Within PBE, the (110) surface of YAgIn (space group I4mm) (12.4 Å film) is found to have a computed band gap E_g of 0.00 eV. Within PBEsol, the (11-20) surface of CoCu (space group P-6m2) (8.6 Å film) is found to have a work function φ of 4.57 eV. Within PBEsol, the W_Hf defect in ordered Hf0.25Ti0.75Si (space group Pm) (1 in 4) is found to have a density of states within about 0.4 eV of the Fermi energy of 0.407 states/eV per atom. Within r2SCAN, SnCoRu2 (space group Fm-3m) is found to have a magnetic moment of 0.99 μB per atom. The Ga_Al defect in AlInCdO4 (space group R3m) (1 in 4) was studied in vdW-DF2 (remark: doubtful: it includes the strain energy of another functional's geometry), where its substitution energy equals 3.37 eV. The In_Al defect (next to 8 Al, 2 Ti and 2 W) in Al6WTi (space group C2/m) (1 in 18) was studied in AM05 (remark: doubtful: it includes the strain energy of another functional's geometry), where its substitution energy equals 1.12 eV. Within PBEsol, the V_Na^0 defect in MnNaO2 (space group P-1) (32-atom cell) is found to have an average outward displacement of the defect's nearest neighbors of 0.102 angstrom and a maximum host-atom displacement Δr_max of 0.259 angstrom. Within RPBE, the (110) surface of ScCoTe (space group F-43m) (8.4 Å film) (remark: doubtful: it includes the strain energy of another functional's geometry) is found to have a surface energy of 0.96 J m-2.